Computed values

We ran PET-OMat-S (machine-learned potential) on EuSrO2 (P2/m) (+2.4% uniaxial strain along [001]) and found that its strain energy per atom is 4.199 meV per atom and its stress along the uniaxial loading direction (positive for tension) is 3.320 GPa.

We ran PBE+D3(BJ) on W4S7Se (Pm) (+1% uniaxial strain along [010], other dimensions held) and found that its mean NN distance is 2.417 angstrom, its shortest Se–X distance (X in the first shell) is 2.528 angstrom and its longest Se bond length in the first coordination shell is 2.532 angstrom.

When Au4NCl (I-4m2) (at 16 GPa) is calculated with DFT-r2SCAN, the near-Fermi-level density of states (DOS, window half-width ≈ 0.2 eV) is 0.163 states/eV per atom.

We ran revPBE on Nb3CN2 (P-3m1) and found that its near-Fermi-level density of states (DOS, window half-width ≈ 0.2 eV) is 0.437 states/eV per atom.